PtNa₂Te₂ (Cmc2₁), gap: own, wavelength: 2000, thickness: 500
functional: r2SCAN with independent particles and r2SCAN's gap
IPA optical dielectric constant: 9.01